According to GGA-PBEsol, monoclinic SnGeSi2O8 (C2) has a V/N of 15.2 Å³ per atom. According to r²SCAN, I incorporated on the Br sublattice (I(Br)) in a sheet of Ge2PBr (on 1 of 8 sublattice sites) (remark: doubtful) has an electron affinity χ of 4.25 eV. At the GGA-PBE level, the (110) surface plane of L10 AuCu (P4/mmm) (10.1 Å thick film) shows a nearest-neighbor distance averaged over all atoms of 2.708 angstrom, a vertical distance between the film's topmost and bottommost nuclei of 8.066 angstrom and a shortest nearest-neighbor distance of 2.675 angstrom. At the MACE-MPA-0 (machine-learned potential) level, the (110) surface plane of tetragonal CoRh (P4/mmm) (7.5 Å thick film) shows a surface formation energy of 2.33 J m⁻². According to DFT-LDA, the (100) surface plane of monoclinic MgPb (C2/m) (11.0 Å thick film) has a work function Φ of 4.06 eV. At the DFT-LDA level, the (110) surface plane of tetragonal NbP (I41md) (5.9 Å thick film) (remark: doubtful: it includes the strain energy of another functional's geometry) shows a surface formation energy of 2.60 J m⁻². At the DFT-LDA level, monoclinic LaSc4InN6 (C2/m) shows a calculated band gap Eg of 0.81 eV. According to SevenNet-l3i5 (machine-learned potential), tetragonal SrCaMoWO8 (I-4) has a Hill-averaged shear modulus GH of 27.40 GPa, an E_VRH of 72.17 GPa, a second-order elastic constant C11 of 112.8 GPa, a second-order elastic constant C12 of 50.87 GPa, a second-order elastic constant C13 of 42.52 GPa and a second-order elastic constant C33 of 96.31 GPa. At the GGA-PBE level, S incorporated on the N sublattice (S(N)) (next to 1 In, 3 Sc and 2 Y) in tetragonal YSc2InN4 (I-4m2) (on 1 of 16 sublattice sites) shows a substitutional energy of 1.02 eV. At the r²SCAN level, the (001) surface plane of B20 CoSi (P213) (8.8 Å thick film) (remark: doubtful: it includes the strain energy of another functional's geometry) shows a surface formation energy of 2.11 J m⁻². At the GGA-PBEsol level, the (010) surface plane of orthorhombic W2Si3Ge (Amm2) (9.1 Å thick film) (remark: doubtful) shows a density of states within about 0.2 eV of the Fermi energy of 0.487 states/eV per atom. At the GGA-PBE level, the (110) surface plane of cristobalite-like GeSe2 (I-42d) (8.2 Å thick film) shows an ionization potential of 5.65 eV. At the PBEsol+D3 level, monoclinic In4Ga3BAl2Sb10 (C2) (remark: doubtful: it includes the strain energy of another functional's geometry) shows an enthalpy of mixing ΔH_mix from the C2221 end members In2Ga2AlSb5 and In2B2AlSb5 of 1.551 meV per atom. According to HSE, the (001) surface of CdCl2 (Pnnm) (9.7 Å film) has an ionization potential of 8.22 eV. At the GGA-PBEsol level, wolframite-type ScTaO4 shows a formation energy from the elements of -3.38 eV per atom. At the GGA-PBE level, the (11-20) surface plane of trigonal ScGaN2 (P3m1) (10.2 Å thick film) shows an ionization potential of 4.34 eV. According to PW91, a (111) film of CoSi2 (t ≈ 12 Å, outermost Si atoms replaced with Cu) has a work function Φ of 4.06 eV. According to GGA-PBE, the (11-20) surface plane of rhombohedral Ag2In (R-3m) (6.3 Å thick film) has a surface formation energy of 0.52 J m⁻². At the GGA-PBE level, the (010) surface plane of monoclinic AlGa3N4 (Cm) (6.4 Å thick film) shows a nearest-neighbor distance averaged over all atoms of 1.872 angstrom, a vertical distance between the film's topmost and bottommost nuclei of 4.922 angstrom and a shortest nearest-neighbor distance of 1.801 angstrom. According to DFT-LDA, monoclinic AlGaO3 (Cm) has a V/N of 9.8 Å³ per atom. At the DFT-LDA level, As incorporated on the S sublattice (As(S)) (site 6 of 7) in trigonal Zn8S7Se (P3m1) (on 1 of 21 sublattice sites) shows a calculated widest band gap in the vicinity of the Fermi level of 1.461 eV and a calculated HOMO-LUMO energy gap ΔEHL of 0.000 eV. According to GGA-PBE, the (0001) surface plane of trigonal YbMg2Sb2 (P-3m1) (14.8 Å thick film) (remark: doubtful: the gap is so narrow that the bands may be crossed or inverted) has a calculated band gap Eg of 0.02 eV. According to GGA-PBE, orthorhombic K4Ag2SbBi (Amm2) has an average electron effective mass of 0.21 mₑ. According to BLYP, the (110) surface of Ta (Im-3m) (11.6 Å film) has a surface formation energy of 1.77 J m⁻². In the lab, Ta (bcc, Im-3m) shows a mean surface energy of 2.8 J/m². At the MACE-MPA-0 (machine-learned potential) level, monoclinic HfTi5N6 (C2/m) shows a bulk modulus K of 246 GPa. At the GGA-PBE level, a neutral Cr-on-Li antisite in LiCrAsBr (P3m1) (36-atom cell) shows a net spin magnetization integrated over the cell of 32 μ_B and a maximum spin magnetic moment on a single atom of 3.449 μ_B. At the HSE level, trigonal InAl5N6 (P3m1) shows a calculated widest band gap in the vicinity of the Fermi level of 2.531 eV and a calculated HOMO-LUMO energy gap ΔEHL of 2.531 eV. At the PBE+D3(BJ) level, a sheet of monoclinic HfSn2Se6 (C2/m) (2L) shows a calculated smallest direct gap of 0.805 eV. At the r²SCAN level, a neutral Pd vacancy defect (Vac(Pd)) (site 2 of 3) in rhombohedral Y3Pd4 (R-3) (supercell of 28 atoms, under palladium-rich conditions) shows a formation energy of 1.63 eV. According to MACE-MPA-0 (machine-learned potential), monoclinic MoSeTe (Pm) (remark: doubtful: it includes the strain energy of another functional's geometry) has a formation energy from the elements of -0.39 eV per atom. According to GGA-PBEsol, the (110) surface plane of tetragonal CoAl3 (P4/mmm) (7.8 Å thick film) (remark: doubtful) has a density of states within about 0.2 eV of the Fermi energy of 0.707 states/eV per atom. At the GGA-PBE level, a (10-10) film of CdSe (about 8 Å thick, with S for the outermost Se) shows an ionization potential of 5.96 eV.